First-principles data

| Formula | Case | Theory | Remark | Ferroelectric switching barrier [meV per formula unit] |
|---|---|---|---|---|
| Ga-doped wurtzite Al0.67Sc0.33N with Ga on 8.33% of cation sites | (0001) epitaxial film, +1% biaxial strain, alloy modeled by one Al28Sc16Ga4N48 SQS, polarization reversal of 48 formula units along the lowest path found without constraints | r2SCAN+rVV10 | not checked against measurements | 59.9 |
| Hf0.5Zr0.5O2 in the polar orthorhombic Pca2_1 structure with La replacing 3.12% and Sc replacing 3.12% of the cations, charge-balanced by vacancies on 1.56% of the O sites | fully relaxed at zero stress, one Hf15Zr15LaScO63 special quasirandom structure, uniform switching path that exchanges the polar and spacer layers | HSE06 on r2SCAN+rVV10 geometries | not checked against measurements; may be too low, as this method's own top may lie elsewhere; another path to the same state is lower | 49.4 |